1. ruthenium metal [P63/mmc], pair of substitutional tantalum (replacing ruthenium) and interstitial nitrogen atoms, 96 atoms in the defect-free supercell: PBEsol on rescaled r2SCAN geometries (remark: not checked against measurements; only an order of magnitude, with no vibrational entropy) log₁₀ K_eq for the pairing reaction X + Y ⇌ XY at 100 °C (dilute limit, concentrations normalized per host atom) 8.4, log₁₀ K_eq for the pairing reaction X + Y ⇌ XY at 400 °C (dilute limit, concentrations normalized per host atom) 5.0
2. molybdenum [Im-3m], Ti_Mo–F_Mo pair (with F off-center), 108 atoms in the defect-free supercell: PBEsol on rescaled r2SCAN geometries (remark: not checked against measurements; may include binding to the vacancy beside F; only an order of magnitude, with no vibrational entropy) log₁₀ K_eq for the pairing reaction X + Y ⇌ XY at 100 °C (dilute limit, concentrations normalized per host atom) 5.7, log₁₀ K_eq for the pairing reaction X + Y ⇌ XY at 400 °C (dilute limit, concentrations normalized per host atom) 3.5
3. nickel monosilicide [Pnma], defect complex of As_Si with off-centre N_Ni, structure type: MnP, supercell size: 96 sites: r2SCAN (remark: not checked against measurements; may include binding to the vacancy beside N; the interaction reaches far, so further shells and periodic images may matter; only an order of magnitude, with no vibrational entropy) log₁₀ K_eq for the pairing reaction X + Y ⇌ XY at 100 °C (dilute limit, concentrations normalized per host atom) 4.2, log₁₀ K_eq for the pairing reaction X + Y ⇌ XY at 400 °C (dilute limit, concentrations normalized per host atom) 2.7
4. copper [Fm-3m], complex of two molybdenum atoms replacing two copper atoms, 108 atoms in the defect-free supercell: RPBE on rescaled r2SCAN geometries (remark: not checked against measurements; the interaction reaches far, so further shells and periodic images may matter; only an order of magnitude, with no vibrational entropy) log₁₀ K_eq for the pairing reaction X + Y ⇌ XY at 100 °C (dilute limit, concentrations normalized per host atom) 16.5, log₁₀ K_eq for the pairing reaction X + Y ⇌ XY at 400 °C (dilute limit, concentrations normalized per host atom) 9.5